DFT results

[ωB97X-D3(BJ)] the transition state of the gas-phase oxidative addition Mo(CH2CHCHCH2)2 + SiH4 → MoH(CH2CHCHCH2)2(SiH3), triplet path: imaginary frequency ν‡ (absolute value) = 104 cm-1, Hirshfeld partial charge summed over the first reactant's atoms = 0.04 e, excess of spin-up over spin-down electrons on the first reactant's atoms = 1.83
[ωB97M-V/C-PCM//B3LYP-D4] the aqueous cleavage of the Zr-O bond of ZrF3-OSi(OH)3 (a cluster model of a silicate of Zr) by acid hydrolysis with H3O⁺, 3 further explicit waters, etchant at 1 mol/L, hydrolysis (remark: this method missed its lab check; the change with temperature is unreliable; B3LYP-D4 and ωB97M-V disagree, so the saddle may be misplaced; the metal has fewer neighbors than in many solids, so may react far more easily than its film; the metal may hold too few waters; ωB97M-V's barriers on metals are below measured ones; forms with a further bridge, which can be much lower, were left out): log10 of the pseudo-first-order Eyring rate constant per bond in s⁻¹ at 80 °C and 1 mol/L etchant = 12.9, log10 of the pseudo-first-order Eyring rate constant per bond in s⁻¹ at 160 °C and 1 mol/L etchant = 13.0
[r²SCAN-D4//ωB97X-D3(BJ)] Cl + Si(OCH3)4 → HCl + Si(OCH2)(OCH3)3 (abstraction, gas phase): enthalpy change of the reaction at 298 K = -42.4 kJ/mol
[DFT-r2SCAN] amorphous oxide of In and Zn in the atomic ratio 1:3, In atom (bonded to 5 O; 3.58 Å from the defect) at an O vacancy with one H 3.9 Å away (charge -1; as H on metal; the missing O was bonded to 1 In and 3 Zn; the metals nearest to the vacant site are Zn at 1.5 Å, Zn at 1.7 Å, Zn at 1.8 Å, Zn at 2.6 Å and Zn at 2.9 Å) (remark: such values missed their lab check, which had only other elements; a learned potential made the glass; metals trap two of the electrons, and in HSE06 such forms are almost never as stable as charge +1): C_Q (e²qQ/h) of ¹¹⁵In = -116 MHz, electric field gradient asymmetry parameter = 0.48
[HSE06 on r²SCAN geometries] amorphous In-Ga oxide (In:Ga = 1:2), H atom (neighbours Ga at 1.70 Å (which has 5 O), Ga at 1.76 Å (4 O); nearest O at 2.37 and 2.40 Å) at an O vacancy holding one H (charge 0; as H on metal; the missing O was bonded to 4 Ga; nearest metals Ga at 1.7 Å, Ga at 2.0 Å, Ga at 2.1 Å, Ga at 2.1 Å and Ga at 3.3 Å) (remark: a learned potential made the glass; this form is never the stable one in HSE06): s-projected atomic spin population (PAW sphere) = 0.002 electrons
[ωB97M-V/SMD//B3LYP-D4] HF2⁻-mediated Sc–N bond scission in the ScN model cluster ScF2(H2O)-NHSc(OH)2(H2O) in water, 3 extra explicit H2O, [etchant] = 1 M, incoming ligand coordinates to the metal first (remark: this method missed its lab check; the metal has fewer neighbors than in many solids, so may react far more easily than its film; the metal may hold too few waters; ωB97M-V's barriers on metals are below measured ones; forms with a further bridge, which can be much lower, were left out): gas-phase electronic energy term in the Gibbs free energy barrier ΔG‡ at 25 °C = 25.1 kJ/mol, solvation contribution to the Gibbs free energy of activation (implicit solvent, 25 °C) = 23.8 kJ/mol, vibrational zero-point term in the activation Gibbs energy at T = 25 °C = -4.6 kJ/mol, thermal enthalpy contribution to the Gibbs free energy of activation at 25 °C = -3.8 kJ/mol, activation entropy term −TΔS‡ at 25 °C = 6.9 kJ/mol
[ωB97X-D3(BJ)] gaseous ScCl3(thf)⁻, doublet, anion of: trichloro(tetrahydrofuran)scandium: zero-point energy = 3.335 eV
[LAK ΔSCF on r²SCAN geometries] amorphous oxide of Ga and Zn in the atomic ratio 5:1, O atom (neighbours Ga at 1.88 Å (which has 4 O), Ga at 1.89 Å (4 O), Ga at 1.91 Å (4 O)), pristine, quenched model 5 (remark: not checked against measurements; a learned potential made the glass): O 1s XPS binding energy shift vs. the mean over O atoms in the defect-free film = 0.67 eV
[DFT-r2SCAN] orthorhombic dinickel silicide (space group Pnma), Be substituting for Ni, energetically preferred site among the inequivalent ones (remark: not checked against measurements): dissolution energy of Be with elemental bulk Be and Ni as reference states = 0.76 eV
[rev-vdW-DF2] bare rutile SnO2(110), ordered monolayer of the amine C18H39N (R-NH2 → RNH2*, R = octadecyl), 2.33 molecules per nm², 1 per cell (remark: sensitive to the slab's thickness): gauche defect count of the molecular tails = 0 per cell, mean molecule–substrate bond count = 1 per molecule, N(molecule)–Sn(surface) bond length = 2.26 Å
[DD-PBE0 on HSE06 geometries] α-alumina, Os substituting for Al, charge +1, spin 1, about C1 symmetry, nucleus: Os with 6 O at 1.94 to 2.02 Å, part of the defect and with the most spin (remark: transition-metal guests' couplings missed their lab check; not fully relaxed; the orbital term is left out, and may be large; the isotropic part lacks core polarization): dipolar hyperfine coupling constant T of ¹⁸⁹Os (A∥ = A_iso + 2T) = 45.6 MHz
[DFT-r2SCAN] amorphous In-Ga oxide (In:Ga = 3:1), O atom (neighbours Ga at 1.87 Å (which has 4 O), Ga at 2.12 Å (5 O), In at 2.16 Å (4 O), In at 2.38 Å (5 O); 2.46 Å from the defect) at interstitial H (charge -1; as H on metal; nearest metals In at 1.9 Å, In at 2.0 Å, Ga at 2.7 Å, In at 3.2 Å and In at 3.2 Å) (remark: not checked against measurements; a learned potential made the glass; usually not the lowest form at this charge; includes a lasting rearrangement of the glass; without the cell's charged background, about 0.2 eV higher per unit of positive charge; with the core hole its sign may differ): initial-state O 1s core-level binding energy shift relative to the O average in the defect-free film = 0.24 eV, O 1s binding energy shift without final-state effects, relative to the same atom in the absence of the defect = -0.30 eV